Computed values

r²SCAN+rVV10 gives calcium ferrite-type Al2CaO4 an E_form of -3.36 eV per atom. Experimentally, Al2CaO4 (orthorhombic) has a formation enthalpy of -2326 kJ/mol. r²SCAN+rVV10 gives a (1 0 0)-oriented surface of CsTeF5 (space group Pnma, No. 62) a surface energy of 0.19 J m⁻². HSE06 predicts that the neutral V(O) defect in MgAg2GeO4 (space group Pc, No. 7) (oxygen-rich environment) has an E_f of 3.12 eV. r2SCAN gives Ba3ZrTi2O9 (space group P-3m1) a V/N of 13.4 Å³ per atom. r2SCAN gives MoB (space group I41/amd, No. 141) a surface energy of the most stable facet and termination of 2.89 J m⁻² and a work function Φ for the most stable facet and termination of 4.60 eV. r2SCAN gives the (121) surface of Sr3Cd4Sn4 (space group Immm) a molecular NH3 adsorption energy (DFT, r2SCAN) of -0.84 eV. r2SCAN gives CuSr2Ge2O7 (space group P-421m, No. 113) a mass per unit volume of 4.60 g/cm3, a decomposition energy ΔE_d (compound minus competing phases) of 49 meV atom⁻¹ and a cohesive energy E_c of 5.11 eV per atom. r2SCAN predicts that HfZr (space group P-6m2) has a shear modulus of elasticity of 62 GPa and an E-modulus of 155 GPa. derived from HSE06, and from the study of doping limits (r²SCAN, against HSE06's band edges) predicts that InCu2BSe4 (space group I-4, No. 82) has an energy difference between the n-type and p-type doping limits of 0.95 eV. HSE06 gives K3Si(NO3)F6 (space group P63/mmc) a calculated VBM–CBM gap of 5.60 eV. r2SCAN gives W2K2O7 (space group P21/c, No. 14) an ε_∞ (r2SCAN) of 3.80. r2SCAN predicts that a (1 0 1)-oriented surface of GaCuSr2O3S (space group P4/nmm, No. 129) has a surface energy of 0.93 J m⁻². r2SCAN predicts that Zr2Mn3Ir (space group R-3m) has an E_form of -0.47 eV per atom. r2SCAN gives a (10-14)-oriented surface of boron subarsenide (B6As) (remark: may be polar) a surface energy of 2.75 J m⁻². HSE06 gives Ta2NiBa3O9 (space group P-3m1, No. 164) a calculated E_g^dir of 5.10 eV. r2SCAN predicts that interstitial Ni in Hf3GeN (space group Cmcm) has a binding energy of an extra nickel atom to the host lattice of -2.99 eV, a ΔV on adding one Ni atom of 16.3 Å3 and a change in total magnetic moment of the cell on adding one Ni atom of 0.00 Bohr magnetons. r2SCAN gives the (100) surface of Y5Te3 (space group Pnma) a surface energy of 0.78 J m⁻². HSE06 gives AlSrSiN3 (space group Cc, No. 9) a calculated VBM–CBM gap of 4.60 eV. r2SCAN predicts that Sm2Rh3Ge (space group R-3m) has a V/N of 18.1 Å³ per atom. r2SCAN predicts that a (0 0 1)-oriented surface of GaNi2Pu (space group Pmma, No. 51) has a molecular N2 adsorption energy (DFT, r2SCAN) of -0.48 eV. a search for surface states (r²SCAN+rVV10) predicts that AgIrS2 (space group P21/m) (remark: may differ on a face or cut of like energy) has a calculated extension of empty surface states into the gap from the conduction band edge of 0.00 eV, a calculated extent of occupied surface states into the band gap of 0.21 eV and a calculated energy range of the band gap covered by surface states of 0.21 eV. r2SCAN gives Cd24Zn7CoO32 (space group Cm) a mass per unit volume of 6.44 g/cm3, a decomposition energy ΔE_d (compound minus competing phases) of 64 meV atom⁻¹, a cohesive energy E_c of 3.33 eV per atom and a D(E_F) of 0.10 per eV per atom. r²SCAN+rVV10 predicts that ordered Ag2Te0.5S2.5 (space group P-1, No. 2) has an E_form of -0.01 eV per atom. r2SCAN gives IrNb (space group Pmma, No. 51) an E_form of -0.58 eV per atom. RPBE predicts that the (121) surface of HfTiRe (space group Imma) has an adsorption energy of CO calculated with the RPBE functional of -2.973 eV. r2SCAN predicts that Rh2MnZr (space group P4/mmm, No. 123) has a maximum atomic magnetic moment μ_max of 4.08 Bohr magnetons, a saturation magnetization of 0.87 T, a magnitude of the spin polarization at the Fermi level of 52 % and a lowest energy among non-FM spin configurations, referenced to FM of 9 meV per magnetic atom. r2SCAN gives a (10-11)-oriented surface of TlY3 (space group P63/mmc, No. 194) a surface energy of 1.04 J m⁻². r2SCAN predicts that the Mg(i) defect in Hf3Ba2O8 (space group C2/m, No. 12) has a ΔV on adding one Mg atom of 13.4 Å3 and a change in total magnetic moment of the cell on adding one Mg atom of 0.00 Bohr magnetons. r2SCAN gives TiMgN2 (space group I41/amd, No. 141) a mass per unit volume of 4.29 g/cm3, a decomposition energy ΔE_d (compound minus competing phases) of 38 meV atom⁻¹ and a cohesive energy E_c of 5.52 eV per atom. r2SCAN gives Nb2CuSi2 (space group P4/mbm) a V/N of 14.7 Å³ per atom. r²SCAN+rVV10 gives KCo2In9 (space group P6/mmm) (remark: the magnetic order is undecided) a total magnetic moment per atom of 0.00 Bohr magnetons per atom. r2SCAN predicts that a (0 0 1)-oriented surface of Sn2Al2Ba3 (space group Immm, No. 71) has a surface energy of 0.31 J m⁻².